First-principles data

Calculations on trigonal Bi<sub>3</sub>GeS<sub>7</sub>Sb (space group P3m1, No. 156) with optB88-vdW yield a formation energy from the elements of -0.46 eV/atom.
Calculations on Al4P3As (space group Cm) with PET-OMat-S (machine-learned potential) yield a formation energy from the elements of -0.59 eV/atom.
With PET-OMat-S (machine-learned potential), we obtain for TiAgGa2 (space group Fm-3m) a cell volume per atom of 16.8 Å³/atom.
With PBE, we obtain for tetragonal TiNbN<sub>2</sub> (titanium niobium nitride) (space group P4/mmm, No. 123) a cell volume per atom of 10.2 Å³/atom.